| Crystal | Case | Method | Remark | Result |
|---|---|---|---|---|
| adsorbed WOF4 + adsorbed H → adsorbed WOF3 + adsorbed HF on Si-terminated tetragonal WSi2(112) | - | harmonic transition-state theory on optB88-vdW//rev-vdW-DF2 | the same calculation in rev-vdW-DF2 missed its lab check on barriers | log10 of the forward rate constant in s⁻¹ (200 °C, per site at unit coverages) -3.9; log10 of the forward rate constant in s⁻¹ (300 °C, per site at unit coverages) -0.9; log10 of the forward rate constant in s⁻¹ (400 °C, per site at unit coverages) 1.1; log10 of the backward rate constant in s⁻¹ (300 °C, per site at unit coverages) -2.7 |
| pristine RuAl (110) facet | surface Ru atom (bonded to 6 Al and 4 Ru, and to I of the adsorbate; 0.1 Å above the adsorbate-free surface's top heavy atom; one of 4 alike) beside intact adsorbed SiI4, surface coverage 1.00 nm⁻² | PBEsol ΔSCF on r2SCAN+rVV10 geometries | its lab check passed, but had no case like this; its calibration, in a metal, may not carry over; at best metastable, as a reacted form is lower | core-level Ru 3d5/2 binding energy (from the Fermi level, calibrated to one measured line) 278.67 eV |
| oxygen interstitial (O_i) in a-In-Ga-Zn-O with In:Ga:Zn = 3:2:1 | at a site where it rests at charge 0 as a peroxide ion, with O bonded to Ga at 1.97 Å, Ga at 2.02 Å, Zn at 2.15 Å, and O bonded to In at 2.18 Å, Zn at 2.24 Å, Fermi level at the conduction band minimum, against ½O2 | DD-PBE0 | a learned potential made the glass; not checked against measurements, and a related check on crystals missed; a single hole may be bound too weakly; one site in one model | formation energy (charge -1) 0.45 eV |
| bare Ru(0001) | tetrakis(dimethylamido)hafnium adsorbed on a full inhibitor layer of pyridine (bound by pyridine → pyridine*; 2.5 per nm²), less one molecule per cell,, 1.57 nm² cell | r2SCAN+rVV10 | - | shortest distance from the molecule's H to the surface's Ru 2.14 Å; height of the precursor's Hf above the undisturbed layer's top heavy atom 2.8 Å; net Bader charge of the adsorbed molecule 0.06 e |
| amorphous Si36O75H6 cell representing SiO2 with one OH per six silicon atoms | reaction Si-OH + NH3 → Si-NH2 + H2O of one molecule with one Si-OH bond, at one 1.61 Å bond picked as typical, with the attacked Si bonded to 4 O, and the leaving O to 1 H and 1 Si at an angle of 119° to the bond, with the molecule beside it, before it reacts | r2SCAN+rVV10 | the glass is a bond-switching model | distance from the attacked Si to the leaving O 1.65 Å; distance from the attacked Si to the molecule's N 2.07 Å; distance from the molecule's N to the transferred H 1.02 Å; distance from the leaving O to the transferred H 2.56 Å |
| polar o-phase of Hf0.5Zr0.5O2 (Pca2_1) with Si substituting 3.12% of the cations and 1.56% of the O sites left vacant without charge compensation | stress-free, one Zr16Hf15SiO63 SQS, monodomain, 1 = long axis, 3 = polarization direction with fluorite as the nonpolar reference | DFT-LDA | not checked against measurements | elastic constant C44 86 GPa; elastic constant C55 92 GPa; elastic constant C66 121 GPa |
| hydroxylated (-111) surface of monoclinic ZrO2, with 4.5 bridging OH groups per nm² | reaction butanal → C4H8O* (in which its C bonds to the surface's O), supercell area 1.33 nm², p_gas = 10 Pa | transition-state theory on r2SCAN+rVV10 | this method missed its lab check on sticking probabilities; a higher saddle may lie on the way; includes a rearrangement of the surface; no saddle was found | log10 of the forward rate per site in s⁻¹, ignoring the reverse reaction (250 °C) 4.4 |
| the aqueous cleavage of the Si-O bond of SiF3-OGe(OH)3 (a cluster model of SiGe's oxide) by HF2⁻ | 3 further explicit waters, etchant at 1 mol/L, an alternative to the lowest path found, associative path | ωB97M-V/SMD//B3LYP-D4 | this method missed its lab check; rough, as a constrained structure stands in for a saddle | Gibbs energy barrier at 25 °C (largest rise from the reactants or any minimum reached first) 25.6 kJ/mol |
| gaseous SiMe(NMe2)2 | name: bis(dimethylamido)(methyl)silicon | ωB97M-V without VV10//ωB97X-D3(BJ) | not checked against measurements | mean static electronic polarizability 17.4 Å³ |
| InGaZnO4 (amorphous, low density, 5.53 g/cm³) | In atom (with a share of the trapped electrons; neighbours O at 2.13, 2.23 and 2.30 Å; nearest metal Zn at 2.82 Å; 4.48 Å from the defect) at interstitial H (charge -1; as a hydroxyl; nearest metals Zn at 2.3 Å, Zn at 2.4 Å, Ga at 3.0 Å, In at 3.0 Å and Zn at 3.0 Å) | HSE06 ΔSCF on r2SCAN geometries | not checked against measurements; a learned potential made the glass; metals trap two of the electrons, and in HSE06 such forms are almost never as stable as charge +1; includes a lasting rearrangement of the glass; without the cell's charged background, about 0.2 eV higher per unit of positive charge | core-level In 3d binding-energy shift (relative to its element's mean in the defect-free film) -0.52 eV |
| a-SiCN:H with 21 at.% H (modeled as Si46N32C26H28) | reaction Si-N + NH3 → Si-NH2 + H-N of one molecule with one Si-N bond, one typical scissile bond of 1.73 Å, first coordination shell of the attacked Si: 1 H, 2 N, 1 C, of the leaving N: 3 Si at 123° and 126° from the bond | rev-vdW-DF2 on r2SCAN+rVV10 geometries | not checked against measurements; the glass is a bond-switching model; other bonds change too; this glass's gap and easiest reactions may be those of defects | energy of the molecule beside the bond before it reacts (relative to the free gas and the empty glass) 1.80 eV |
| polar orthorhombic (Pca21) HfO2 with Y on 3.12% of the cation sites and F on 1.56% of the anion sites | stress-free, one quasi-random Hf31YO63F cell, lowest unconstrained path found for polarization reversal in 32 formula units | r²SCAN | not checked against measurements | switching barrier 62.6 meV per formula unit |